Calculated properties

DFT (r2SCAN) predicts that B2 Co1 Fe1 in Pmc21, #26 has an atomic volume of 7.8 Å3/atom.